When a free-standing (100) film of 6 cation layers cut from rutile (P42/mnm) TiO2 (2×2 cell, with 1 × (O replaced by 2 Cl) on each face per 54 Å² cell) is calculated with PBEsol on r2SCAN+rVV10 geometries (remark: not checked against measurements; these methods wrongly put other TiO2 phases below rutile), the energy of formation from bulk rutile (P42/mnm), free HCl and free H₂O at 0 K is 174.0 meV per cation.